Simulation summary

According to r²SCAN+rVV10, a shorted capacitor of polar (Pca21) Hf0.5Zr0.5O2 (001) on Ti-ended TiN(111) and under Pd(111) (8 cation planes thick, ordered alloy, rock-salt TiN and fcc Pd strained to fit the film, abrupt single-domain model, polarization counted from cubic fluorite, polarized toward the top interface, at the interface that the polarization points away from) (remark: not checked against measurements; the top electrode is strained by up to 5.4%) has a number of contacts from film Hf to electrode Ti, normalized by interface area of 13.9 per nm², a minimum distance between Hf in the film and Ti in the electrode of 3.00 angstrom and a mean separation of film Hf and electrode Ti atoms in contact across the interface of 3.50 angstrom.